Calculated properties

Task: estimate the PBEsol+DMFT result for Au₇PdNb (space group No. 44).
Answer: max. long-lived d moment (PM state) 0.532 Bohr magnetons, max. d-shell μ_inst 1.860 Bohr magnetons and mass enhancement m*/m 1.157

Q: What does r2SCAN give for a substitutional In impurity at the Zn site (InZn) in ZnPd₄Sc₂Y (space group No. 166) (site fraction 1/4)?
A: The unit-cell parameter a is 4.634 Å, the cell length c is 23.36 Å, the average bond length at the dopant site (14 nearest neighbors) is 3.005 Å and the per-atom volume change ΔV/V0 is 0.580 %.